formula, space group, case, method, remark, workfunction [eV]
Ag3PtMg2O6, -, "slab cut parallel to the (010) plane, about 14 Å thick ({11-20} on the underlying hexagonal axes), with Ba for the outermost Mg", PBEsol, -, 2.70
GaTi4GeN2 (11-20) surface, P-6m2, 6.0 Å film, HSE06, -, 3.44
IrTi3 (010) surface, Immm, 4.4 Å film, r2SCAN, -, 4.31
BiTi2 (100) surface, I4/mmm, 10.2 Å film, r2SCAN, -, 3.99
ordered SnAs0.8P0.2 (110) surface, I4/mmm, 11.3 Å film, BEEF-vdW, -, 4.69
IrYb, -, "slab cut parallel to the (110) plane, about 12 Å thick", HSE12, -, 3.40
Pt3Co4Rh (010) surface, C2/m, 6.6 Å film, r2SCAN, -, 4.67
Ni6PdCo3 (010) surface, P2_1/m, 5.2 Å film, PBEsol, -, 4.95
AuPt (10-10) surface, P6_3/mmc, 12.1 Å film, HSE06, doubtful, 5.51
B20 AlPd (110) surface, -, 6.9 Å film, PBEsol, -, 4.60
NpNaCO5 (100) surface, Pmn2_1, 7.3 Å film, PBEsol, doubtful, 2.88
YMg5 (10-10) surface, R32, 6.4 Å film, mTASK, -, 3.40
NiIr2Ru3 (11-20) surface, P3m1, 8.1 Å film, PBEsol, -, 4.73
WV, -, "slab cut parallel to the (001) plane, about 9 Å thick ({110} on the underlying cubic axes), with Cr for the outermost V", MS-PBEl, -, 4.59
PdV4 (100) surface, Fmmm, 6.1 Å film, WC, -, 3.55
ordered ScTe0.5Se0.5 (11-20) surface, R-3m, 13.8 Å film, PBEsol, -, 3.31